First-principles data

RbDyS2 [R-3m, rhombohedral], electron transport; HSE; Seebeck coefficient at 300 K (doping 1e+18 per cm³): -526 μV/K; Seebeck coefficient at 300 K (doping 1e+19 per cm³): -330 μV/K; Seebeck coefficient at 300 K (doping 1e+20 per cm³): -149 μV/K; Seebeck coefficient at 300 K (doping 1e+21 per cm³): -40 μV/K